Computed values

[DD-PBE0 on HSE06 geometries] monoclinic zirconia, complex formed by Nb on the Zr site and Ga on the Zr site, charge +1, spin 1/2, about C1 symmetry, nucleus: Zr with 7 O at 2.04 to 2.27 Å, 2.27 Å from the atom with the most spin (remark: a lower, rearranged state exists): CQ(⁹¹Zr) = -33.9 MHz, Voronoi atomic spin population ρ = -0.013 electrons